PBEsol run on orthorhombic ScPb2TaO6 (#25), -0.5% biaxial strain in the (001) plane finished: lowest Γ-point phonon frequency excluding acoustic modes (imaginary reported as negative) = -69.76 cm⁻¹, mean electronic dielectric constant ε∞ = 6.402, n_avg (long-wavelength limit, mean over directions) = 2.530 [measured: unstrained ScPb2TaO6 (perovskite): refractive index 2.489 (single crystal, at 590 nm, prism critical angle)]
MACE-MPA-0 (machine-learned potential) run on monoclinic Pb3GeSn2 (#8) finished: lowest Γ-point phonon frequency excluding acoustic modes (imaginary reported as negative) = 23.24 cm⁻¹
PBEsol run on CaSO4 (F-43m), +1% uniaxial strain along [001], other dimensions held (remark: doubtful: differences from other cells or methods may come from unequal k-meshes, smearings or other settings) finished: lowest Γ-point phonon frequency excluding acoustic modes (imaginary reported as negative) = 18.56 cm⁻¹
PET-OMat-S (machine-learned potential) run on trigonal ordered MgS0.375Se0.375Te0.25 (#156) finished: lowest Γ-point phonon frequency excluding acoustic modes (imaginary reported as negative) = 22.70 cm⁻¹
SevenNet-0 (machine-learned potential) run on rhombohedral GaInO3 (#148) finished: lowest Γ-point phonon frequency excluding acoustic modes (imaginary reported as negative) = 121.3 cm⁻¹
PET-OMat-S (machine-learned potential) run on hexagonal Lu2GaP3 (#187) finished: lowest Γ-point phonon frequency excluding acoustic modes (imaginary reported as negative) = 15.14 cm⁻¹
PBEsol run on MgCdTe2 (P-4m2), +1.2% uniaxial strain along [001] finished: lowest Γ-point phonon frequency excluding acoustic modes (imaginary reported as negative) = 43.10 cm⁻¹
PET-OMAD-S+D3(BJ) (machine-learned potential) run on trigonal ordered AlP0.5Sb0.5 (#156), -0.5% uniaxial strain along [11-20] finished: lowest Γ-point phonon frequency excluding acoustic modes (imaginary reported as negative) = 61.05 cm⁻¹